First-principles data

LAK on r²SCAN geometries gives an O atom (bonded to 1 In, 1 Ga and 1 Zn; to 1 In and 1 Ga without the defect; 3.05 Å from the defect) at an O vacancy (charge 0; the missing O was bonded to 2 In, 1 Ga and 1 Zn; nearest metals Ga at 1.5 Å, Zn at 1.8 Å, In at 2.0 Å, In at 2.5 Å and Zn at 3.3 Å) in amorphous phase of InGaZnO4 (3 K/ps quench) (remark: such values missed their lab check; a learned potential made the glass) a quadrupole coupling C_Q of ¹⁷O of 3.25 MHz.
transition-state theory on rev-vdW-DF2//r²SCAN+rVV10 predicts that the etch step (*Si)2(*SiCl)Si• + BCl3(g) → (*Si)2(*SiCl)SiCl + BCl2(g) (the dangling bond taking Cl from BCl3) on mono-Cl-terminated Si(100)-(2×1) (one Cl bonded to each dimer atom) (A = 1.18 nm² per surface cell) (remark: r2SCAN+rVV10 missed its lab check on barriers; semilocal DFT tends to lower or remove radicals' barriers; the products lie above the transition state) has a log10 of the rate of crossing the barrier in s⁻¹ (from the gas at 1 Torr, per free site, 25 °C) of -10.3, a log10 of the rate of crossing the barrier in s⁻¹ (from the gas at 1 Torr, per free site, 250 °C) of -4.9, a log10 of the rate of crossing the barrier in s⁻¹ (from the gas at 1 Torr, per free site, 600 °C) of -1.7, a log10 of the rate constant of crossing the barrier in s⁻¹ (from the adsorbed state, 25 °C) of -4.1, a log10 of the rate constant of crossing the barrier in s⁻¹ (from the adsorbed state, 250 °C) of 3.1 and a log10 of the rate constant of crossing the barrier in s⁻¹ (from the adsorbed state, 600 °C) of 7.0.